{"formula": "MgSn2O3", "sg": "P4/nmm, No. 129", "case": "-0.75% biaxial strain in the (001) plane", "xc": "rev-vdW-DF2", "total energy per atom referenced to zero strain [meV/atom]": 1.387, "average of the two in-plane principal stresses (tension taken as positive) [GPa]": -1.546}
{"formula": "Cd2ZnMgO4", "sg": "Cmc21, No. 36", "case": "-1.2% biaxial strain in the (010) plane", "xc": "DFT-PBEsol", "total energy per atom referenced to zero strain [meV/atom]": 1.572, "average of the two in-plane principal stresses (tension taken as positive) [GPa]": -1.386}
{"formula": "HfSiO4", "sg": "I-4m2, No. 119", "case": "+0.75% biaxial strain in the (001) plane", "xc": "SevenNet-l3i5 (machine-learned potential)", "total energy per atom referenced to zero strain [meV/atom]": 1.137, "average of the two in-plane principal stresses (tension taken as positive) [GPa]": 2.094}
{"formula": "WSeTe", "case": "sheet, +2.4% biaxial strain in its plane", "xc": "DFT-PBE", "total energy per atom referenced to zero strain [meV/atom]": 13.92, "average in-plane stress (tensile positive) [N/m]": 2.643}
{"formula": "Fe7Co", "sg": "Im-3m", "case": "-3% uniaxial strain along [110], other dimensions held", "xc": "MACE-MPA-0 (machine-learned potential)", "total energy per atom referenced to zero strain [meV/atom]": 12.37, "uniaxial stress σ (positive in tension) [GPa]": -11.24}
{"formula": "VTi2HfS8", "sg": "Pmmm, No. 47", "case": "-2% biaxial strain in the (100) plane", "xc": "SevenNet-0 (machine-learned potential)", "total energy per atom referenced to zero strain [meV/atom]": 6.022, "average of the two in-plane principal stresses (tension taken as positive) [GPa]": -2.410}
{"formula": "SnF2", "sg": "P41212, No. 92", "case": "+1.6% uniaxial strain along [100], other dimensions held", "xc": "PET-OMat-S (machine-learned potential)", "total energy per atom referenced to zero strain [meV/atom]": 0.273, "uniaxial stress σ (positive in tension) [GPa]": 0.285}
{"formula": "3C-SiC", "sg": "F-43m, No. 216", "case": "+2.4% uniaxial strain along [001], other dimensions held", "xc": "MACE-MPA-0 (machine-learned potential)", "total energy per atom referenced to zero strain [meV/atom]": 6.387, "uniaxial stress σ (positive in tension) [GPa]": 8.053}
{"formula": "GeBi2Sb2Te7", "sg": "P-3m1, No. 164", "case": "-2.4% biaxial strain in the (0001) plane", "xc": "rev-vdW-DF2", "total energy per atom referenced to zero strain [meV/atom]": 8.798, "average of the two in-plane principal stresses (tension taken as positive) [GPa]": -1.774}
{"formula": "HfMn6Sn6", "sg": "P6/mmm", "case": "+1.5% uniaxial strain along [0001]", "xc": "DFT-r2SCAN", "remark": "doubtful", "total energy per atom referenced to zero strain [meV/atom]": 1.943, "uniaxial stress σ (positive in tension) [GPa]": 2.058}
{"formula": "Ti8C5", "sg": "R-3m", "case": "-2.4% biaxial strain in the (0001) plane", "xc": "GFN1-xTB (tight binding)", "total energy per atom referenced to zero strain [meV/atom]": 15.33, "average of the two in-plane principal stresses (tension taken as positive) [GPa]": -9.409}
{"formula": "Mo3NbS8", "sg": "P-6m2, No. 187", "case": "+3% biaxial strain in the (0001) plane", "xc": "PBE+D3(BJ)", "total energy per atom referenced to zero strain [meV/atom]": 24.17, "average of the two in-plane principal stresses (tension taken as positive) [GPa]": 7.294}